compound; case; theory; remark; result
amorphous SiO2 with 4.1×10¹⁴ OH/cm²; "reaction O-[C5H10F3Si]* + Ru(EtCp)2 → O-Ru(EtCp)* + [C5H10F3Si]EtCp (Ru(EtCp)2 = bis(ethylcyclopentadienyl)ruthenium) at a full inhibitor layer of (dimethylamino)dimethyl(3,3,3-trifluoropropyl)silane (bound by SiMe2(C2H4CF3)(NMe2) + H* → SiC5H10F3* + C2H7N; 2.1 per nm²), less one molecule per cell,, in-plane cell area 1.45 nm²"; r2SCAN+rVV10; "an unconfirmed saddle; one patch of a glass that a learned potential made; the slab has a lower form"; "d(Si–C) of the reacting pair at the TS 1.94 Å; d(Ru–O) of the reacting pair at the TS 2.74 Å; d(Si–O) of the reacting pair at the TS 2.32 Å; d(Ru–C)_TS, shortest of 5 reacting pairs 2.17 Å; TS Ru–C distance (reacting, longest of 5) 2.60 Å"
amorphous HfO2 with 6.7 OH per nm²; "reaction O-[C3H9Si]* + Y(MeCp)3 → O-Y(MeCp)2* + [C3H9Si]MeCp (Y(MeCp)3 = tris(methylcyclopentadienyl)yttrium) at a full inhibitor layer of (dimethylamino)trimethylsilane (bound by SiMe3(NMe2) + H* → SiC3H9* + C2H7N; 2.5 per nm²), less one molecule per cell,, 1.19 nm² cell"; r2SCAN+rVV10; "a spectator ligand has slipped on or left its metal; one patch of a glass that a learned potential made"; "d(Si–C) of the reacting pair at the TS 2.12 Å; d(Y–O) of the reacting pair at the TS 2.29 Å; d(Si–O) of the reacting pair at the TS 2.11 Å; d(Y–C)_TS, shortest of 5 reacting pairs 2.72 Å; TS Y–C distance (reacting, longest of 5) 2.95 Å"